DFT results

compound & space group & functional & absorption of a small sphere in water (400 to 700 nm) [μm²/μm³] & absorption of a small sphere in water (700 to 1350 nm) [μm²/μm³] \\
\hline
Ag2 Mg1 Sn1 & P4/mmm & r2SCAN meta-GGA & 9.3 & 3.9 \\
Ti4GeSi3 & P21/m & r2SCAN meta-GGA & 16 & 5.3 \\
Au1 Tl2 & I4/mcm & r2SCAN meta-GGA & 14 & 3.3 \\
Al2 Ca2 Ga1 & C2/m & r2SCAN meta-GGA & 15 & 4.9 \\
As1 B2 Ta5 & I4/mcm & r2SCAN meta-GGA & 13 & 4.7 \\
As1 Fe1 N1 Pa1 & P4/nmm & r2SCAN meta-GGA & 14 & 4.0 \\
La1 Ni1 Sb1 & P-6m2 & r2SCAN meta-GGA & 16 & 6.2 \\
Hf1 Mg6 Y1 & Cmmm & r2SCAN meta-GGA & 19 & 5.3 \\
Al3 Co1 Pd2 & P4/mmm & r2SCAN meta-GGA & 26 & 4.9 \\
Ag1 In2 Mg4 Sr1 & R-3m & r2SCAN meta-GGA & 9.1 & 3.2 \\
Fe4 Ni5 & I4/mmm & r2SCAN meta-GGA & 12 & 5.0 \\
ThCr2Si2-type NdCo2P2 & - & r2SCAN meta-GGA & 17 & 6.3 \\
Mg2 Pd1 Rh2 Zn5 & P4/mbm & r2SCAN meta-GGA & 22 & 5.8 \\
Nb1 Ni2 Se2 Te1 & P2_1/m & r2SCAN+rVV10 & 12 & 4.4 \\
Ge1 La1 Ru1 & P4/nmm & r2SCAN meta-GGA & 14 & 5.9 \\
Al2 Y1 Zn10 & Fmmm & r2SCAN meta-GGA & 7.0 & 2.6 \\
Ga3 Tb1 & Pm-3m & r2SCAN meta-GGA & 9.6 & 3.8 \\
La4 P1 Pt1 Se2 & P2/m & r2SCAN+rVV10 & 10 & 14 \\
Cu1 Mg2 Zn3 & R-3m & r2SCAN meta-GGA & 8.8 & 2.7 \\
Ca1 Cu4 In8 & I4/mmm & r2SCAN meta-GGA & 8.5 & 2.1 \\
Cu2 S4 Ta1 & P-42m & r2SCAN+rVV10 & 3.3 & 4.2 \\
Ir1 Sb2 Sr1 & Immm & r2SCAN+rVV10 & 15 & 7.9 \\
Zr2MoB6 & P6/mmm & r2SCAN meta-GGA & 17 & 5.8 \\
Au1 B1 Pd4 & C2/c & r2SCAN meta-GGA & 20 & 5.3 \\
Ir2 Rh1 Ti1 & P4/mmm & r2SCAN meta-GGA & 5.7 & 3.8 \\
Ga4 Ge1 Pd3 Sr2 & P-4m2 & r2SCAN meta-GGA & 26 & 4.5 \\
Ag4 Au3 Ba2 In1 & P-4m2 & r2SCAN meta-GGA & 35 & 4.7 \\
YScTeS & R3m & r2SCAN meta-GGA & 21 & 8.0 \\
Ag2 La3 Ni7 & R-3m & r2SCAN meta-GGA & 14 & 4.1 \\
Al4 Ba1 Zn2 & Cmmm & r2SCAN meta-GGA & 11 & 3.0 \\
Au4 Mg7 Sr3 & C2/m & r2SCAN meta-GGA & 27 & 3.4 \\
Ag5 Al1 Au2 & Pbam & r2SCAN meta-GGA & 28 & 1.4 \\